formula & system & functional & remark & number of mobile carriers per dopant in the bands of the host \\
\hline
β-Ga$_{2}$O$_{3}$ (space group C2/m) doped with 9.5×10²⁰ cm⁻³ In substituting for 2.5% of the Ga & ordered neutral dopants, site CN = 6 (O neighbors), undoped-host lattice (r2SCAN), w/o SOC & TASK on r²SCAN geometries & not checked against measurements & 0.00 \\
germanium-doped 4H-SiC (P6_3mc) with [Ge_C] = 7.6×10²⁰ cm⁻³ (1.56% of that sublattice) & periodic neutral impurity centers of 3m symmetry, pseudo-cubic site with a first shell of 4 Si, pristine r2SCAN lattice vectors, non-SOC calculation & TASK on r²SCAN geometries & not checked against measurements; another form is close in energy, and other methods may prefer it & 0.00 \\
4H-SiC (P63mc) with a substitutional Ge concentration of 1.3×10²¹/cm³ (2.78% of C lattice sites) & periodic neutral impurity centers of 3m symmetry, pseudo-cubic site with a first shell of 4 Si, pristine r2SCAN lattice vectors, non-SOC calculation & TASK on r²SCAN geometries & not checked against measurements; another form is close in energy, and other methods may prefer it & 0.00 \\
β-Ga2O3 (C2/m) with Ti on 8.33% of the Ga sites (3.2×10²¹ cm⁻³) & periodic array of neutral dopants, site beside 6 O, at the undoped r2SCAN lattice, no spin-orbit coupling & TASK on r²SCAN geometries & not checked against measurements; one dopant per cell can't show mixed charge states & 0.00 \\